Calculated properties

The recoil ejection of F from the surface of H-covered Si(110) (one H on each first-layer Si) after incorporating 1.6 HF units per nm² of surface (F recoil perpendicular to and away from the surface, outermost site, 1 F–Si surface bond, cell area 1.25 nm², 0 K) was studied in r²SCAN molecular dynamics (remark: not checked against measurements; may be off, as the trajectory didn't conserve energy well), where its estimated outward kinetic energy of the ejected F2(SiH) after a recoil of 5.33 eV equals 0.26 eV.